DFT results

an Ir monomer at a close-packed step on Au(100) was studied in r2SCAN+rVV10 (remark: this method missed its lab check on metal adatoms; the adatom is metastable, as it's lower once it enters or rearranges the surface; functionals disagree on its spin), where its adsorption energy at the base of the step, with respect to an isolated atom (negative means binding) equals -4.742 eV.
a single Pd atom adsorbed at an A-type, square-microfaceted step of Ir(111) was studied in r2SCAN+rVV10 (remark: this method missed its lab check on metal adatoms), where its adsorption energy at the base of the step, with respect to an isolated atom (negative means binding) equals -5.018 eV.
a single Mg atom adsorbed at an A-type, square-microfaceted step of Hf(0001) was studied in DFT-PBEsol (remark: the same calculation in r2SCAN+rVV10 missed its lab check on metal adatoms), where its adsorption energy at the base of the step, with respect to an isolated atom (negative means binding) equals -2.372 eV.
a lone aluminum adatom at a B step on Al(111) whose edge has nickel in every second site was studied in RPBE (remark: the same calculation in r2SCAN+rVV10 missed its lab check on metal adatoms; the adatom is metastable, as it's lower once it enters or rearranges the surface; the clean slab's structure differs between functionals; the added element's arrangement is assumed), where its adsorption energy at the base of the step, with respect to an isolated atom (negative means binding) equals -3.117 eV.
a single Mn adatom at an A step (with a square microfacet) of Pd(111) was studied in r2SCAN+rVV10 (remark: this method missed its lab check on metal adatoms; the slab's magnetism may be an artefact), where its adsorption energy at the base of the step, with respect to an isolated atom (negative means binding) equals -4.627 eV.
a single Rh atom adsorbed at an A-type, square-microfaceted step of Ni(111) was studied in r2SCAN+rVV10 (remark: this method missed its lab check on metal adatoms), where its adsorption energy at the base of the step, with respect to an isolated atom (negative means binding) equals -5.412 eV.
Within DFT-PBEsol, an adsorbed Sb monomer at a type-B step (triangular microfacet) on Pt(111) (remark: not checked against measurements) is found to have an adsorption energy at the base of the step, with respect to an isolated atom (negative means binding) of -5.631 eV.